Computed values

monoclinic BIT(010) slab, top layer O, then 3 O
functional: r2SCAN
outer atoms move out from slab middle (O): 0.02 Å

PrRhSi2(001) slab (Cmcm), top layer PrRhSi2, then PrRhSi2
functional: r2SCAN
outer atoms move out from slab middle (Pr): -0.07 Å
outer atoms move out from slab middle (Rh): 0.04 Å

LaNiB3O7 (Cmme), (110) surface, ending in half a plane of BO over O
functional: r²SCAN+U
outer atoms move out from slab middle (O): -0.93 Å
outer atoms move out from slab middle (B): -0.12 Å

SrCaO2(10-17) slab (R-3m), top layer half a plane of Sr, then O
functional: r2SCAN
outer atoms move out from slab middle (Sr): 0.02 Å

C4H5LiO2(40-1) slab (C2/c), top layer H (out of H2C), then HC (out of H2C) and LiH2C2O
functional: r²SCAN+rVV10
outer atoms move out from slab middle (H): 0.08 Å

NaFe(SO4)F·2H2O(001) slab (P21/m), top layer O, then O and 2 H
functional: r²SCAN+U
outer atoms move out from slab middle (O): -0.16 Å

Cs3Tl2Cl9 (R-3c), (10-11) surface, ending in Cl (out of CsCl3) over CsCl2 (out of CsCl3) and Tl
functional: r²SCAN+rVV10
outer atoms move out from slab middle (Cl): 0.02 Å

Ta6S(001) slab (C2/c), top layer TaS, then Ta
functional: r2SCAN
outer atoms move out from slab middle (Ta): -0.27 Å
outer atoms move out from slab middle (S): 0.12 Å

InGa2N3 (Cmc21), (100) surface, ending in N over Ga
functional: r2SCAN
outer atoms move out from slab middle (N): -0.02 Å

K3NbS4(001) slab (Pnma), top layer S, then 2 K
functional: r²SCAN+rVV10
outer atoms move out from slab middle (S): 0.15 Å

γ-TiCu(100) slab, top layer TiCu, then TiCu
functional: r2SCAN
outer atoms move out from slab middle (Ti): -0.08 Å
outer atoms move out from slab middle (Cu): -0.09 Å

CsCl-type CaPd (Pm-3m), (111) surface, ending in half a plane of Ca over Pd
functional: r2SCAN
outer atoms move out from slab middle (Ca): 0.00 Å

GdP5 (P21/m), (10-1) surface, ending in 2 P over GdP2
functional: r2SCAN
outer atoms move out from slab middle (P): -0.42 Å

Y2Rh3Ge5(010) slab (Ibam), top layer Ge, then Rh
functional: r2SCAN
outer atoms move out from slab middle (Ge): -0.31 Å

Mg2MnTe3(010) slab (Cc), top layer MgMnTe2, then Mg2Te2
functional: r²SCAN+rVV10
outer atoms move out from slab middle (Te): 0.19 Å
outer atoms move out from slab middle (Mg): -0.50 Å
outer atoms move out from slab middle (Mn): -0.55 Å

β-Ca3Al2N4(101) slab, top layer Al, then N
functional: r2SCAN
outer atoms move out from slab middle (Al): -0.43 Å

BaDy2PdO5(100) slab (P4/mbm), top layer Dy, then 2 O
functional: r2SCAN
outer atoms move out from slab middle (Dy): -0.28 Å

TiGeSi(001) slab (C2/c), top layer TiGeSi, then TiGeSi
functional: r2SCAN
outer atoms move out from slab middle (Ti): -0.09 Å
outer atoms move out from slab middle (Ge): 0.21 Å
outer atoms move out from slab middle (Si): -0.13 Å

La2(SO4)3 (C2/c), (001) surface, ending in half a plane of O over O
functional: r2SCAN
outer atoms move out from slab middle (O): 0.05 Å

SrB4O7 (strontium tetraborate) (Pmn21), (100) facet, top layer half a plane of SrO, then B
functional: r2SCAN
outer atoms move out from slab middle (Sr): -0.02 Å
outer atoms move out from slab middle (O): 0.29 Å

Cr2(SO4)3 (chromic sulphate) (R-3), (0001) facet, top layer CrO3, then 3 O
functional: r²SCAN+U
outer atoms move out from slab middle (O): -0.18 Å
outer atoms move out from slab middle (Cr): -0.98 Å

MgSiAsP(010) slab (Cc), top layer P, then Si
functional: r2SCAN
outer atoms move out from slab middle (P): 0.22 Å

CaAgGe2O6(010) slab (C2/c), top layer 2 O, then Ag
functional: r2SCAN
outer atoms move out from slab middle (O): -0.09 Å

V4GaC3(10-10) slab (P63/mmc), top layer Ga (out of V2GaC2), then 2 V (out of V4C2), 2 C (out of V2GaC2), V2Ga (out of V2GaC2), V2C2 (out of V4C2), V2C2 (out of V2GaC2) and V2GaC2
functional: r2SCAN
outer atoms move out from slab middle (Ga): -0.12 Å

LaMgGe (P4/nmm), (100) surface, ending in half a plane of LaMgGe over LaMgGe
functional: r2SCAN
outer atoms move out from slab middle (Mg): -0.05 Å
outer atoms move out from slab middle (La): -0.19 Å
outer atoms move out from slab middle (Ge): -0.23 Å

NiCoAsO6 (P-31c), (0001) surface, ending in half a plane of Ni over 3 O
functional: r2SCAN
outer atoms move out from slab middle (Ni): -0.52 Å

SrMgPdSn2(100) slab (P4/nmm), top layer SrMgPdSn2, then SrMgPdSn2
functional: r2SCAN
outer atoms move out from slab middle (Sr): -0.21 Å
outer atoms move out from slab middle (Mg): 0.02 Å
outer atoms move out from slab middle (Pd): -0.19 Å
outer atoms move out from slab middle (Sn): 0.08 Å

LaPtZn3(001) slab (Cmcm), top layer half a plane of Zn, then LaPtZn
functional: r2SCAN
outer atoms move out from slab middle (Zn): -0.31 Å

MnFeGe(100) slab (Pmmn), top layer half a plane of MnFeGe, then MnFeGe
functional: r2SCAN
outer atoms move out from slab middle (Mn): -0.29 Å
outer atoms move out from slab middle (Fe): -0.19 Å
outer atoms move out from slab middle (Ge): 0.14 Å

IrGe(011) slab (Pnma), top layer Ge, then Ir
functional: r2SCAN
outer atoms move out from slab middle (Ge): -0.24 Å

CrNbO4 (C2/m), (001) surface, ending in 2 O over Cr
functional: r²SCAN+U
outer atoms move out from slab middle (O): -0.01 Å

Sr3Bi2O (Cmcm), (010) surface, ending in Sr over Bi
functional: r²SCAN+rVV10
outer atoms move out from slab middle (Sr): -0.18 Å